DFT results

gas-phase dissociative ionization e⁻ + VO(OiPr) → V(OiPr) + O⁺ + 2 e⁻; PBE0-D3(BJ)//ωB97X-D3(BJ) (remark: not checked against measurements); thermochemical threshold energy at 0 K: 20.01 eV
Hf(NEtMe)4 adsorbed on β-Si3N4(0001) with 6.0 F and 6.0 NH per nm², coverage 0.67 per nm², intact; HSE06-D3//r2SCAN+rVV10 (remark: not checked against measurements); adsorption energy (negative if bound): -0.83 eV
clean Mo(110), reaction GaCl3 → GaCl2* + Cl* at a full inhibitor layer of (dimethylamino)trimethylsilane (bound by SiMe3(NMe2) → SiC5H14N* + ½ H2; 2.0 per nm²), 1.54 nm² cell, gas at 10 Pa; transition-state theory on rev-vdW-DF2//r2SCAN+rVV10 (remark: not checked against measurements; a lower path may exist; from a constrained structure, not a true saddle; other bonds change too; the inhibitors move aside, over an unknown barrier; the top may be a constrained point on the way into the layer; with estimated vibrations); log10 of the net rate per site in s⁻¹, ignoring competing reactions (150 °C): -7.8; log10 of the net rate per site in s⁻¹, ignoring competing reactions (250 °C): -3.8; log10 of the net rate per site in s⁻¹, ignoring competing reactions (350 °C): -1.0
Al,Ti-codoped polar orthorhombic (Pca2_1) Hf<sub>0.5</sub>Zr<sub>0.5</sub>O<sub>2</sub> with Al on 12.5% and Ti on 6.25% of the cation sites and compensating vacancies on 3.12% of the O sites, stress-free, one quasi-random Hf13Zr13Al4Ti2O62 cell, uniform polarization reversal with the polar and spacer layers swapping roles; DFT-r2SCAN (remark: the same calculation in r2SCAN+rVV10 missed its lab check; a more distorted form of the stress-free polar phase is lower; real films switch at far lower fields); intrinsic coercive field from the path's steepest slope (forward): 13.1 MV/cm; intrinsic coercive field from the path's steepest slope (backward): 6.9 MV/cm
CH<sub>2</sub>CCO adsorbed on the Rh (111) facet; rev-vdW-DF2; zero-point energy change on adsorption: 0.02 eV; net Bader charge on the adsorbate: -0.34 e; work function change on adsorption (one adsorbate per 1.01 nm²): 0.13 eV; highest harmonic wavenumber of the adsorbate: 3014 cm-1
amorphous WO<sub>3</sub> with 4.1 × 10¹⁴ OH/cm² (model of W native oxide), reaction C4H9S* → C4H8 + S* + H* at a full inhibitor layer of butanethiol (bound by BuSH + OH* → C4H9S* + H2O; 4.1 per nm²), 1.46 nm² cell; transition-state theory on optB88-vdW//r2SCAN+rVV10 (remark: r2SCAN+rVV10 missed its lab check on layers' densities and losses; one patch of a glass that a learned potential made); Arrhenius activation energy of the forward reaction (250 °C): 1.57 eV; log10 of the rate constant of the forward reaction in s⁻¹ (250 °C): -2.4; log10 of the reverse rate constant in s⁻¹ (250 °C): 4.3; Arrhenius activation energy of desorption of the gaseous product (250 °C): 0.56 eV; log10 of the rate constant of desorption of the gaseous product in s⁻¹ (250 °C): 11.3
IrO<sub>2</sub> in P4<sub>2</sub>/mnm, H trapped at a vacancy of O, H next to 3 Ir and 1 O, including the vacancy's formation, H taken from H2 gas, removed O referred to the pure element; DFT-r2SCAN (remark: not checked against measurements); solution energy (without zero-point energy): 2.80 eV; solution energy (with zero-point energy): 2.84 eV
F on O's site in amorphous In-Zn oxide (In:Zn = 2:1), at an O site originally bonded to Zn at 2.07 Å, Zn at 2.10 Å, In at 2.17 Å, In at 2.32 Å, Fermi level at the conduction band minimum, against ½F2 and ½O2; DFT-r2SCAN (remark: a learned potential made the glass; not checked against measurements; one site in one model); formation energy (charge +1): -1.89 eV
amorphous Ga-Zn oxide (Ga:Zn = 2:1), Zn atom (bonded to 5 O; to 4 O without the defect; 3.78 Å from the defect) at interstitial H (charge -1; as H on metal; nearest metals Ga at 1.7 Å, Ga at 1.8 Å, Ga at 3.2 Å, Ga at 3.3 Å and Ga at 3.6 Å); DFT-r2SCAN (remark: not checked against measurements; a learned potential made the glass; usually not the lowest form at this charge; includes a lasting rearrangement of the glass; without the cell's charged background, about 0.2 eV higher per unit of positive charge; with the core hole its sign may differ); initial-state Zn 1s binding-energy shift (relative to its element's mean in the defect-free film): 0.04 eV; initial-state Zn 1s binding-energy shift (relative to the same atom without the defect): -0.54 eV
gaseous Ru(tBu-dad), name: (1,4-di-tert-butyl-1,4-diazabutadiene)ruthenium; ωB97M-V without VV10//ωB97X-D3(BJ) (remark: not checked against measurements; a ground state's spin is unsure); mean static electronic polarizability: 27.8 Å³
α-cristobalite SiO<sub>2</sub>(101) with a single-silanol density of 4.9 nm⁻², band of the O-H stretch of hydrogen-bonded OH bonded to Si (the higher in wavenumber of 2 such; one mode per cell) at the reacting site after the step O-SiH3* + H2O → O-SiH2(OH)* + H2 (earlier: SiH3(NiPr2) binds at O-H and loses NiPr2 as HNiPr2), 1.6 nm² cell; DFT-PBEsol (remark: the product may have lower forms); mean length of the stretching bonds: 0.991 Å
reaction CH<sub>3</sub>CH(a) → CH<sub>2</sub>CH(a) + H(a) on IrSi(011), Si termination, b < a < c axis convention; harmonic transition-state theory on optB88-vdW//rev-vdW-DF2 (remark: the same calculation in rev-vdW-DF2 missed its lab check on barriers); log10 of the forward rate constant in s⁻¹ (200 °C): 3.8; log10 of the forward rate constant in s⁻¹ (300 °C): 5.5; log10 of the forward rate constant in s⁻¹ (400 °C): 6.6; log10 of the backward rate constant in s⁻¹ (300 °C, per site at unit coverages): 6.6